Calculated properties

MoCl5 adsorbed on a full inhibitor layer of acetic acid (bound by AcOH + OH* → C2H3O2* + H2O; 3.9 per nm²), less one molecule per cell, on amorphous Ta2O5 with 4.7 OH per nm² (1.27 nm² cell) was studied in r2SCAN+rVV10 (remark: one patch of a glass that a learned potential made; the slab has a lower form), where its closest approach of the molecule's Cl to any surface Ta atom equals 3.01 Å, its shortest Mo–O distance between the molecule and an inhibitor (Mo in the molecule, O in the inhibitor) equals 2.02 Å, its precursor Mo height relative to the top of the undisturbed layer (highest heavy atom) equals -1.6 Å and its net Bader charge of the adsorbed molecule equals -0.20 e.